DFT results

The band of the O-H stretch of weakly hydrogen-bonded OH bonded to Si (the lower in wavenumber of 2 such; 4 modes per cell) at the reacting site after the step O-SiMe3* + BCl3 → O-BCl2* + SiMe3Cl (earlier: SiMe3(NMe2) binds at O-H and loses NMe2 as HNMe2) on α-cristobalite SiO2(101) slab bearing 4.9 single silanols (≡Si-OH) per square nanometer of surface (slab model with a cell area of 1.6 nm²) was studied in r2SCAN+rVV10 (remark: the product may have lower forms), where its mean length of the bonds involved in the stretch equals 0.965 Å, its k∥ (Cartesian, interatomic, along the bond) equals 48.3 eV/Å² and its dHB(H···Cl/O) equals 2.48 Å.

The band of the antisymmetric Al-C stretch of CH3 bonded to Al (one mode per cell) at the reacting site after the step O-SiMe3* + AlMe3 → O-AlMe2* + SiMe4 (earlier: SiMe3(NMe2) binds at O-H and loses NMe2 as HNMe2) on hydroxylated α-Al2O3(0001), with 15.3 bridging OH per nm² (1.4 nm² cell) was studied in GGA-PBEsol (remark: the product may have lower forms), where its mean length of the bonds involved in the stretch equals 2.001 Å.

Within rev-vdW-DF2, the band of the Si-N stretch of NH2 bonded to Si (one mode per cell) at the reacting site before the step N-Hf(NH2)(NMe2)2* + NH3 → N-Hf(NH2)2(NMe2)* + HNMe2 (earlier: Hf(NMe2)4 binds at N-H and loses NMe2 as HNMe2, then NH3 replaces the grafted group's NMe2 with NH2, releasing HNMe2) on β-Si3N4(0001) with 6.0 NH2 and 6.0 NH per nm² (1.5 nm² cell) is found to have a mean length of the bonds involved in the stretch of 1.723 Å.

Within r2SCAN+rVV10, the band of the antisymmetric Hf-O stretch of O bonded to two Hf (mixed with the bend of OH bonded to two Hf; one mode per cell) at the reacting site after the step O-H* + HfCp2Cl2 → O-Hf(C5H5)2Cl* + HCl on hydroxylated (-111) surface of monoclinic HfO2 with 2.3 terminal OH/nm² and 2.3 bridging OH/nm² (slab model with a cell area of 1.3 nm²) (remark: the product may have lower forms) is found to have a mean length of the bonds involved in the stretch of 1.956 Å, a k∥ (Cartesian, interatomic, along the bond) of 16.0 eV/Å² and a relative contribution of the named vibration to the band of 69 %.